Simulation summary

- Cu2GaSe2S in Cc: r2SCAN elastic constant (C44) 19.6 GPa, elastic constant (C55) 24.8 GPa, elastic constant (C66) 31.3 GPa, elastic constant (C15) 11.4 GPa, elastic constant (C25) -11.0 GPa, elastic constant (C35) 0.8 GPa
- Ba2PdAu3 in Pmm2: r2SCAN elastic constant (C11) 57.5 GPa, elastic constant (C12) 32.9 GPa, elastic constant (C13) 32.7 GPa, elastic constant (C22) 94.2 GPa, elastic constant (C23) 68.5 GPa, elastic constant (C33) 93.6 GPa
- HfTi5C5 in C2/m: r2SCAN elastic constant (C11) 445 GPa, elastic constant (C12) 94.7 GPa, elastic constant (C13) 113 GPa, elastic constant (C22) 476 GPa, elastic constant (C23) 91.1 GPa, elastic constant (C33) 459 GPa
- Pt5Cu in C2/m: r2SCAN elastic constant (C11) 315 GPa, elastic constant (C12) 211 GPa, elastic constant (C13) 214 GPa, elastic constant (C22) 381 GPa, elastic constant (C23) 177 GPa, elastic constant (C33) 381 GPa
- NiPtP in P2_1/m: r2SCAN elastic constant (C44) 86.2 GPa, elastic constant (C55) 68.0 GPa, elastic constant (C66) 72.6 GPa, elastic constant (C15) 61.3 GPa, elastic constant (C25) 11.3 GPa, elastic constant (C35) 41.7 GPa
- C12H19Ga in P-1: r²SCAN+rVV10 elastic constant (C45) -0.5 GPa, elastic constant (C46) 0.4 GPa, elastic constant (C56) -1.3 GPa
- Y2CoRhAl in Imm2: r2SCAN elastic constant (C11) 154 GPa, elastic constant (C12) 81.8 GPa, elastic constant (C13) 80.9 GPa, elastic constant (C22) 137 GPa, elastic constant (C23) 43.4 GPa, elastic constant (C33) 152 GPa
- ussingite (Na2AlSi3O8(OH)): r2SCAN elastic constant (C11) 125 GPa, elastic constant (C12) 34.2 GPa, elastic constant (C13) 31.8 GPa, elastic constant (C22) 97.7 GPa, elastic constant (C23) 34.7 GPa, elastic constant (C33) 77.3 GPa
- C6H4Cl2CoN2 in Pnma: r²SCAN+rVV10 (remark: elastically unstable) elastic constant (C44) -0.9 GPa, elastic constant (C55) 14.8 GPa, elastic constant (C66) 0.7 GPa
- ordered CuAlTe0.5S1.5 in C2: r2SCAN elastic constant (C44) 46.2 GPa, elastic constant (C55) 31.3 GPa, elastic constant (C66) 47.4 GPa, elastic constant (C15) -12.9 GPa, elastic constant (C25) 1.6 GPa, elastic constant (C35) 14.1 GPa
- Ca8Pd2Zn in Cm: r2SCAN (remark: elastically unstable) elastic constant (C46) 2.1 GPa
- Pd5AuIn2 in I4/mmm: r2SCAN elastic constant (C11) 228 GPa, elastic constant (C12) 104 GPa, elastic constant (C13) 140 GPa, elastic constant (C33) 199 GPa, elastic constant (C44) 73.7 GPa, elastic constant (C66) 39.7 GPa